First-principles data

ordered Ta0.75Nb0.25As0.75P0.25 (C2) by GGA-PBE => alloy formation enthalpy from the C2 parent compounds Nb4As3P and Ta4As3P -0.968 meV/atom